Computed values

- L12 MnNi3 [Pm-3m], +2% uniaxial strain along [001]: MEAM (force field) (remark: without LO-TO splitting) highest Γ-point phonon frequency 318 cm⁻¹
- Al2ZrO5 [#63], (001)-plane biaxial strain: +1%: r²SCAN cell volume per atom 11 A^3/atom